Relaxed structures from a DFT study of N on O's site near the interface of Al2O3 on Al0.25Ga0.75N(0001)

They can include metastable forms and reference structures, such as a clean host or a free molecule. Learned potentials proposed many of the starting structures, and made any amorphous part.

A periodic cell (Al142Ga112H8N151O157, net moment 1 μB), relaxed in HSE06:
570
Lattice="11.037 11.47 0 -11.92 11.47 0 -0.3357 -0.4538 23.5157" pbc="T T T"
N -8.432 12.357 0.02
N 3.043 12.358 0.019
N 5.13 14.652 0.048
N 2.527 4.001 0.122
N -0.531 4.795 0.121
N -3.639 5.495 0.075
N 0.796 10.094 0.068
N -6.347 14.647 0.053
N 2.084 15.471 0.122
N -0.975 16.267 0.11
N -4.082 16.972 0.081
N 0.362 21.565 0.072
N 0.354 1.684 0.208
N 4.708 6.292 0.204
N -4.562 8.594 0.191
N 6.91 8.602 0.206
N -0.09 13.154 0.206
N -3.202 13.866 0.16
N 8.279 13.87 0.161
N 4.266 17.762 0.21
N 1.731 7.083 0.286
N -1.442 7.844 0.331
N -7.534 9.331 0.257
N 3.939 9.334 0.261
N -2.369 10.921 0.333
N 9.111 10.924 0.33
N -5.389 11.633 0.326
N 6.087 11.638 0.328
N 1.292 18.554 0.288
N -1.877 19.318 0.325
Al -6.75 12.929 0.734
Al 4.725 12.932 0.732
Ga -9.74 13.651 0.728
Ga 1.736 13.652 0.727
Ga -4.578 15.185 0.692
Ga 6.902 15.19 0.692
Ga -1.006 3.007 0.757
Ga 1.219 5.256 0.808
Ga -1.911 6 0.812
Ga -4.944 6.764 0.784
Al 3.483 7.575 0.85
Ga -8.913 10.627 0.766
Ga 2.558 10.628 0.764
Ga -0.528 11.342 0.811
Ga -1.449 14.48 0.751
Ga -7.602 15.936 0.768
Ga 3.873 15.936 0.771
Ga 0.774 16.726 0.804
Ga -2.348 17.474 0.804
Ga -5.39 18.238 0.784
Ga -0.967 22.811 0.811
Ga 0.351 8.354 0.856
Ga -2.816 9.093 0.903
Ga 8.664 9.096 0.897
Al -5.818 9.836 0.866
Al 5.653 9.844 0.874
Al -3.642 12.187 0.888
Al 7.837 12.189 0.886
Al 3.042 19.045 0.851
Ga -0.083 19.827 0.861
N -0.969 2.971 2.711
N 4.309 4.493 2.73
N -4.962 6.8 2.74
N 6.515 6.801 2.741
N 3.392 7.562 2.737
N -8.932 10.67 2.727
N 2.543 10.671 2.726
N -6.755 12.865 2.679
N 4.722 12.866 2.678
N -9.772 13.641 2.704
N 1.705 13.641 2.703
N -1.411 14.443 2.707
N -4.528 15.198 2.692
N 6.949 15.197 2.693
N 3.867 15.962 2.731
N 2.951 19.032 2.739
N 1.234 5.304 2.761
N -1.873 6.014 2.767
N 0.387 8.309 2.797
N -2.76 9.091 2.819
N 8.719 9.091 2.816
N -5.825 9.891 2.752
N 5.651 9.895 2.757
N -0.537 11.373 2.754
N 10.943 11.373 2.755
N -3.685 12.153 2.766
N 7.794 12.154 2.765
N 0.791 16.774 2.759
N -2.313 17.487 2.763
N -0.054 19.78 2.8
Ga 2.544 3.977 3.346
Al -5.424 11.654 3.341
Al 6.054 11.657 3.342
Al -8.483 12.403 3.34
Al 2.994 12.403 3.339
Ga -6.288 14.666 3.321
Ga 5.19 14.666 3.322
Ga 2.101 15.448 3.345
Ga 0.36 1.699 3.356
Ga -0.535 4.748 3.382
Ga -3.653 5.504 3.359
Ga 4.746 6.285 3.354
Al 1.676 7.046 3.376
Ga -1.416 7.807 3.384
Ga -4.532 8.579 3.408
Ga 6.947 8.581 3.405
Ga -7.616 9.367 3.351
Ga 3.859 9.368 3.351
Ga 0.802 10.118 3.4
Ga -2.321 10.89 3.395
Ga 9.157 10.89 3.394
Ga -0.083 13.17 3.355
Ga -3.19 13.947 3.354
Ga 8.287 13.947 3.355
Ga -0.977 16.219 3.38
Ga -4.093 16.976 3.356
Ga 4.305 17.755 3.354
Al 1.235 18.515 3.376
Ga -1.858 19.278 3.383
Ga 0.362 21.589 3.401
N -5.402 11.649 5.243
N 6.076 11.651 5.243
N 0.309 1.723 5.315
N -2.699 2.477 5.316
N 2.541 3.977 5.299
N -0.555 4.707 5.343
N -3.671 5.545 5.314
N -6.688 6.315 5.312
N 4.791 6.315 5.312
N 1.661 7.036 5.276
N -1.447 7.838 5.336
N -7.643 9.388 5.302
N 3.835 9.388 5.302
N -10.657 10.128 5.346
N 0.821 10.128 5.346
N -2.309 10.839 5.348
N 9.169 10.839 5.347
N -8.519 12.368 5.258
N 2.959 12.368 5.257
N -0.133 13.193 5.314
N -3.141 13.947 5.314
N -6.279 14.685 5.28
N 5.199 14.685 5.281
N 2.098 15.447 5.299
N -0.996 16.178 5.341
N -4.112 17.015 5.312
N 1.22 18.506 5.276
N -1.888 19.309 5.335
N -4.493 8.562 5.359
N 6.985 8.563 5.357
Ga 2.093 2.193 5.945
Al -0.978 2.958 5.946
Ga -4.067 3.734 5.917
Ga 4.317 4.507 5.89
Ga 1.22 5.254 5.95
Ga -1.877 6.026 5.922
Al -4.952 6.806 5.91
Al 6.527 6.807 5.909
Ga -8.053 7.582 5.916
Ga 3.426 7.583 5.916
Ga 0.344 8.328 5.937
Al -2.747 9.086 5.931
Al 8.731 9.086 5.931
Ga -5.85 9.869 5.914
Ga 5.629 9.87 5.913
Al -8.931 10.633 5.925
Al 2.547 10.633 5.925
Ga -3.637 12.151 5.924
Ga 7.841 12.151 5.925
Ga -6.747 12.9 5.9
Ga 4.73 12.9 5.901
Ga 1.651 13.664 5.945
Al -1.419 14.429 5.946
Ga -4.508 15.205 5.915
Ga 3.874 15.977 5.891
Ga 0.778 16.724 5.949
Ga -2.319 17.497 5.921
Ga -0.097 19.798 5.936
Ga -0.093 -0.08 5.962
Ga -0.534 11.39 5.962
N 4.269 4.497 7.832
N -4.947 6.808 7.799
N 6.532 6.808 7.797
N -2.726 9.1 7.828
N 8.752 9.1 7.828
N -8.913 10.608 7.826
N 2.566 10.609 7.826
N 3.827 15.967 7.832
N -0.059 -0.05 7.921
N 2.057 2.229 7.924
N -0.981 2.906 7.858
N -4.042 3.702 7.87
N 1.25 5.228 7.927
N -1.861 6.013 7.864
N -8.047 7.623 7.869
N 3.431 7.624 7.869
N 0.348 8.317 7.886
N -5.894 9.878 7.862
N 5.584 9.878 7.862
N -0.5 11.421 7.921
N -3.637 12.177 7.884
N 7.842 12.177 7.885
N -6.761 12.917 7.852
N 4.717 12.917 7.853
N 1.615 13.699 7.924
N -1.422 14.377 7.858
N -4.483 15.172 7.869
N 0.809 16.697 7.927
N -2.303 17.483 7.863
N -0.094 19.787 7.886
Ga -6.721 6.299 8.414
Ga 4.758 6.3 8.413
Ga -4.518 8.62 8.437
Ga 6.96 8.62 8.437
Ga -6.294 14.707 8.437
Ga 5.184 14.707 8.438
Al 0.329 1.691 8.542
Al -2.731 2.451 8.458
Al 2.571 3.971 8.478
Ga -0.572 4.72 8.503
Ga -3.638 5.524 8.466
Ga 1.679 7.054 8.506
Ga -1.421 7.795 8.504
Al -7.622 9.38 8.467
Al 3.856 9.38 8.467
Ga -10.67 10.096 8.534
Ga 0.808 10.096 8.535
Ga -2.285 10.888 8.499
Ga 9.194 10.887 8.499
Ga -5.42 11.664 8.5
Ga 6.058 11.664 8.501
Ga -8.525 12.393 8.508
Ga 2.953 12.393 8.509
Al -0.112 13.161 8.542
Al -3.172 13.921 8.457
Al 2.13 15.441 8.479
Ga -1.014 16.19 8.503
Ga -4.08 16.995 8.466
Ga 1.237 18.524 8.506
Ga -1.863 19.265 8.504
N -2.702 2.472 10.341
N -6.709 6.279 10.334
N 4.77 6.28 10.333
N -3.143 13.943 10.341
N 2.653 3.981 10.389
N -3.667 5.538 10.415
N -4.539 8.7 10.372
N 6.939 8.7 10.372
N -7.624 9.415 10.364
N 3.855 9.415 10.365
N -2.263 10.885 10.446
N 9.216 10.884 10.447
N -6.316 14.741 10.374
N 5.162 14.742 10.375
N 2.211 15.452 10.39
N -4.109 17.008 10.415
N 0.304 1.683 10.494
N -0.603 4.7 10.475
N 1.695 7.029 10.48
N -1.416 7.761 10.451
N -10.628 10.044 10.501
N 0.851 10.045 10.501
N -5.458 11.677 10.462
N 6.02 11.677 10.463
N -8.552 12.362 10.478
N 2.926 12.363 10.479
N -0.137 13.153 10.494
N -1.044 16.17 10.475
N 1.253 18.499 10.481
N -1.858 19.231 10.452
Ga -4.074 3.717 10.915
Ga 1.235 5.201 10.889
Ga -4.515 15.187 10.914
Ga 0.793 16.671 10.89
Al -1.021 2.934 11.04
Al 4.384 4.563 10.984
Ga -4.974 6.868 10.957
Ga 6.505 6.868 10.958
Ga -7.982 7.598 10.97
Ga 3.497 7.598 10.97
Ga -2.73 9.108 10.998
Ga 8.748 9.108 10.999
Al -5.884 9.909 10.986
Al 5.594 9.909 10.987
Ga -6.796 12.984 11.024
Ga 4.683 12.985 11.025
Al -1.462 14.404 11.04
Al 3.942 16.033 10.986
Ga 2.085 2.231 11.063
Ga 0.341 8.256 11.143
Al -8.925 10.601 11.107
Al 2.554 10.602 11.109
Ga -3.637 12.161 11.053
Ga 7.841 12.16 11.054
Ga 1.644 13.701 11.065
Ga -0.101 19.726 11.143
Ga -1.94 6.012 11.169
Ga -11.978 11.287 11.181
Ga -0.5 11.287 11.182
Ga -2.382 17.482 11.17
H -3.599 12.191 12.593
H 7.88 12.19 12.594
O 1.156 4.99 12.719
O 6.607 7.35 12.723
O -4.873 7.35 12.722
O -6.146 9.907 12.726
O 5.334 9.906 12.728
O -4.583 14.837 12.746
O 6.895 14.837 12.748
O -7.181 16.231 12.749
O 0.713 16.46 12.72
O -7.597 7.48 12.772
O 3.883 7.48 12.772
O -2.402 8.959 12.82
O -7.18 13.49 12.843
O 4.299 13.491 12.845
O 4.295 16.23 12.752
O -2.844 20.429 12.822
O -1.072 2.977 12.867
O -8.887 10.784 12.904
O 2.594 10.786 12.906
O -1.513 14.447 12.867
O 1.879 2.428 12.987
O -2.472 6.113 13.004
O 0.24 7.873 13.046
O -0.237 10.727 12.989
O 1.439 13.898 12.989
O -2.912 17.583 13.006
O -0.203 19.343 13.047
O -0.68 22.196 12.989
Al -3.314 7.648 13.555
Al -6.226 14.851 13.623
Al 5.252 14.852 13.626
Al -3.755 19.117 13.557
Al -2.721 2.848 13.747
Al 0.513 3.561 13.664
Al -6.151 8.294 13.691
Al 5.329 8.293 13.693
Al -3.163 14.318 13.746
Al 0.072 15.029 13.666
Al 3.999 6.039 13.795
Al 0.839 6.371 13.785
Al -7.314 10.735 13.832
Al 4.168 10.732 13.834
Al 3.555 17.511 13.797
Al 0.397 17.841 13.785
Al -0.897 9.193 13.943
Al -1.339 20.663 13.944
Al -8.592 13.627 13.979
Al 2.888 13.627 13.982
Al -10.335 11.149 14.187
Al 1.144 11.15 14.189
O -0.364 5.357 14.596
O 2.415 6.168 14.647
O -3.221 12.748 14.621
O 8.257 12.748 14.621
O -0.805 16.829 14.601
O 1.972 17.638 14.649
Al -2.145 5.705 14.792
O -4.505 8.561 14.751
O 6.974 8.559 14.754
O -6.366 11.867 14.813
O 5.111 11.868 14.815
O -7.765 14.994 14.841
O 3.716 14.991 14.847
Al -2.585 17.175 14.794
O -6.368 6.78 14.911
O 5.111 6.778 14.912
O -7.23 9.305 14.865
O 4.253 9.304 14.868
O -2.451 3.955 15.048
O -1.883 7.6 14.987
O -8.809 12.148 14.985
O 2.668 12.152 14.991
O -2.892 15.426 15.046
O -2.325 19.07 14.991
O 0.449 0.796 15.067
O 0.752 9.646 15.123
O -1.992 10.194 15.113
O 9.486 10.193 15.115
O 0.007 12.267 15.066
O -5.22 14.377 15.079
O 6.259 14.378 15.08
O 0.307 21.115 15.124
Al -1.744 11.916 15.258
Al 9.734 11.915 15.259
O 0.844 3.351 15.397
Al -4.866 12.551 15.432
Al 6.612 12.552 15.432
O 0.399 14.82 15.4
O -3.953 5.85 15.533
O -4.393 17.32 15.536
Al -3.462 9.539 15.835
Al 8.017 9.538 15.838
Al -4.963 7.239 16.004
Al 6.515 7.237 16.007
Al -3.972 4.136 16.181
Al -4.413 15.605 16.179
Al -0.117 4.741 16.326
Al -7.395 12.218 16.35
Al -0.559 16.209 16.33
Al 2.362 6.345 16.418
O -4.198 11.007 16.402
O 7.281 11.007 16.404
Al 4.081 12.219 16.353
Al 1.919 17.813 16.421
Al 0.554 1.931 16.555
Al -7.447 9.025 16.554
Al 4.035 9.024 16.557
Al 0.112 13.399 16.558
Al -7.566 15.324 16.582
Al 3.917 15.323 16.589
O -8.962 8.096 16.728
O 2.518 8.097 16.728
O -1.162 1.286 16.777
O -1.728 5.689 16.817
Al 0.992 9.104 16.771
O -1.604 12.754 16.778
O -2.169 17.157 16.823
Al 0.548 20.573 16.772
O 0.747 6.137 16.867
Al -1.832 7.469 16.906
O 0.305 17.604 16.875
Al -2.276 18.936 16.913
O -3.489 8.172 16.977
O -5.76 12.799 17.031
O 5.719 12.801 17.031
O -3.929 19.643 16.982
O -8.1 13.728 17.124
O 3.382 13.728 17.137
O -6.166 7.944 17.221
O 5.314 7.94 17.226
O -5.989 15.878 17.224
O 5.494 15.88 17.231
O 3.274 5.109 17.288
O -0.67 8.772 17.299
O -7.522 10.657 17.296
O 3.956 10.657 17.297
O 2.833 16.578 17.287
O -1.114 20.239 17.306
O -0.202 3.412 17.552
O -0.645 14.883 17.558
O -2.983 3.701 17.666
O -3.423 15.166 17.662
Al -4.75 11.748 17.925
Al 6.728 11.752 17.926
Al -1.863 2.384 17.951
O -10.403 12.801 17.998
O 1.068 12.797 18.001
Al -2.305 13.849 17.953
O -9.915 9.804 18.359
O 1.564 9.802 18.361
Al -2.398 5.243 18.558
O -3.429 12.567 18.647
O 8.052 12.568 18.646
Al -2.838 16.705 18.561
Al -8.666 13.7 18.799
Al 2.824 13.703 18.815
O -1.755 7.112 18.86
Al -6.415 7.584 18.943
O -2.197 18.568 18.872
Al 5.069 7.584 18.951
Al -1.2 9.205 18.972
Al -6.044 16.005 19.041
Al -1.634 20.688 18.978
O -5.576 10.703 19.086
O 5.9 10.708 19.085
Al -10.395 11.386 19.099
Al 1.078 11.383 19.101
Al 5.447 16.015 19.052
O 2.102 3.592 19.214
Al 2.924 5.219 19.246
O -2.796 10.012 19.22
O 8.688 10.016 19.24
Al -7.395 10.569 19.212
Al 4.08 10.568 19.213
O -0.635 10.918 19.182
O 1.664 15.06 19.217
Al 2.487 16.688 19.245
O -1.073 22.401 19.177
Al 0.274 3.368 19.337
O 4.649 5.918 19.306
O -7.74 8.732 19.263
O 3.739 8.73 19.261
Al -0.164 14.824 19.341
O 4.208 17.389 19.301
O 1.681 6.563 19.358
O 1.249 18.034 19.354
O -0.924 2.066 19.481
O -0.838 4.844 19.496
Al 1.939 8.366 19.527
O -8.524 11.994 19.467
O 2.953 11.993 19.471
O -1.364 13.524 19.48
O -7.145 14.654 19.52
O 4.343 14.665 19.533
O -1.285 16.302 19.518
Al 1.5 19.838 19.527
O -3.952 5.115 19.577
Al -2.076 11.855 19.567
Al 9.406 11.866 19.572
O -4.403 16.568 19.563
Al -0.189 6.573 19.694
Al -4.373 9.602 19.73
Al 7.104 9.616 19.741
Al -0.616 18.038 19.692
O -4.994 8.014 19.813
O 6.493 8.024 19.818
O 0.112 8.426 19.955
O -0.325 19.897 19.95
O -10.338 11.13 21.019
O 1.136 11.124 21.02
O 0.541 3.53 21.22
O 3.038 5.039 21.174
O -7.5 10.53 21.191
O 3.972 10.528 21.192
O -5.216 13.467 21.23
O 6.267 13.477 21.23
O 0.101 14.986 21.221
O 2.6 16.506 21.176
O -9.436 8.595 21.345
O 2.034 8.588 21.347
O -2.638 11.987 21.292
O 8.846 12.003 21.296
O -8.521 13.67 21.433
O 2.959 13.671 21.43
Al -6.71 14.313 21.414
Al 4.776 14.327 21.422
O -6.153 16.116 21.426
O 5.344 16.151 21.428
O -2.55 3.766 21.483
Al -3.896 5.042 21.517
O -0.674 6.284 21.459
O -4.251 9.671 21.5
O 7.206 9.706 21.509
O -2.989 15.204 21.477
Al -4.355 16.451 21.499
O -1.044 17.761 21.464
O -3.471 6.84 21.611
O -6.666 7.557 21.603
O 4.795 7.564 21.6
O -1.462 9.192 21.629
Al 0.465 9.519 21.631
Al -8.741 11.845 21.552
Al 2.734 11.844 21.55
N -3.923 18.275 21.619
O -1.879 20.69 21.63
Al 0.035 21.001 21.636
Al -0.893 4.463 21.719
Al -1.335 15.937 21.699
Al 2.234 3.556 21.753
Al 4.466 5.809 21.849
Al -4.864 7.989 21.76
Al 6.583 8.02 21.778
Al -3.598 13.491 21.779
Al 7.882 13.509 21.781
Al 1.792 15.023 21.752
Al -7.815 8.923 21.906
Al 3.65 8.925 21.91
Al 4.019 17.281 21.858
Al -1.859 7.455 22.02
Al -2.739 10.387 22.029
Al 8.739 10.396 22.025
Al -2.237 18.94 22.008
H 0.01 1.209 22.704
H -0.43 12.679 22.703
H 1.365 6.653 22.783
H -5.697 11.16 22.818
H 5.783 11.159 22.82
H 0.917 18.123 22.785
